First-principles data

* Al(Me-amd)(CH3)2 adsorbed on Al/Ni-terminated NiAl(110), Me-amd: N,N'-dimethylacetamidinate: r²SCAN+rVV10//rev-vdW-DF2 (remark: the same calculation in rev-vdW-DF2 missed its lab check) ΔE_ads (negative for stable adsorption) -1.54 eV, formation energy relative to Al(s), CH4(g), NH3(g) and H2(g) 3.71 eV
* AlH3(NMe3) adsorbed on Ir(111), with a quarter layer of O in fcc hollows (2×2), coverage 0.98 per nm², intact: rev-vdW-DF2 (remark: not checked against measurements; at best metastable, as a reacted form is lower in r2SCAN+rVV10) binding energy to the surface (negative if bound) -0.46 eV
* SiF4/β-Si3N4(0001) with 6.0 OH and 6.0 NH per nm², coverage 0.67 per nm², intact: RPBE-D3//r²SCAN+rVV10 (remark: not checked against measurements; the surface is metastable, as it has a lower form) binding energy to the surface (negative if bound) -0.28 eV
* atomic F on GaN(0001) with a 3:1 mix of OH and H2O on the top-layer Ga atoms, coverage 0.95 per nm²: ωB97M-V//r²SCAN+rVV10 (remark: not checked against measurements; the slab has an unscreened polarization field; the surface is metastable, as it has a lower form; a bond of the surface opens) binding energy to the surface (negative if bound) -1.53 eV, adsorption energy relative to ½ F2 -0.71 eV
* hexafluoroacetylacetone (enol) adsorbed on amorphous HfO2 with 6.7 OH per nm², coverage 0.84 per nm², intact: RPBE-D3//r²SCAN+rVV10 (remark: not checked against measurements; one small patch, and a learned potential made the glass; at best metastable, as a reacted form is lower in r2SCAN+rVV10; a bond of the surface opens) binding energy to the surface (negative if bound) -0.44 eV
* ZrCl4 on Si(111) terminated by one Cl atom per surface Si atom, coverage 0.87 per nm², intact: HSE06-D3//r²SCAN+rVV10 (remark: not checked against measurements) binding energy to the surface (negative if bound) -0.46 eV
* Hdmpd adsorbed on Ru(10-15), Hdmpd: 2,4-dimethyl-1,3-pentadiene: optB88-vdW//rev-vdW-DF2 (remark: the same calculation in rev-vdW-DF2 missed its lab check) ΔE_ads (negative for stable adsorption) -3.18 eV, ΔEf [CH4(g)/H2(g) reference] 3.17 eV
* RhCl(CO)2 on NH/Rh(111) at a precoverage of 4.0 NH/nm², 1.01 nm² cell: optB88-vdW//rev-vdW-DF2 (remark: the same calculation in rev-vdW-DF2 missed its lab check on clean surfaces) ΔE_ads (negative for stable adsorption) -3.43 eV, adsorption energy difference from the bare surface (positive if weaker) 0.10 eV